* γ''-NbNi₃ (space group I4/mmm), [110] axis strained by +1%, remaining dimensions unchanged: DFT-LDA density of states within about 0.2 eV of the Fermi energy 0.414 states/eV per atom, mean magnitude of the group velocity on the Fermi surface 4.098 10⁵ m/s, total energy per atom referenced to zero strain 1.437 meV/atom, σ (uniaxial, tension positive) 3.888 GPa
* orthorhombic Al₃Hf₂Pt (space group Cmmm), at the lattice parameters of Ti₂PtAl₃: DFT-LDA density of states within about 0.2 eV of the Fermi energy 0.520 states/eV per atom
* monoclinic ordered Hf₀.₂₅Zr₀.₂₅Ti₀.₅Si (space group Pm): HISS+SOC density of states within about 0.2 eV of the Fermi energy 0.136 states/eV per atom
* V3CN2 (space group Amm2): HSE06 hybrid DFT density of states within about 0.2 eV of the Fermi energy 0.176 states/eV per atom